Computed values

CuYTe2 (P3m1, No. 156); M11; calculated min. direct gap: 6.734 eV
cesium hafnium bromide (Cs2HfBr6) (R-3m, No. 166); LDA (remark: doubtful: it includes the strain energy of another functional's geometry); heat of formation: -2.14 eV per atom; vs measured: Cs2HfBr6 (Fm-3m): formation enthalpy -1793 kJ/mol (298 K)
1T-zirconium diselenide (P-3m1, No. 164); r²SCAN+D3(BJ); mean atomic volume: 25.5 Å³/atom
Na2Ga2O2SSe (Pm), +1% biaxial strain in the (001) plane; GW (G0W0 from PBE); calculated min. direct gap: 4.067 eV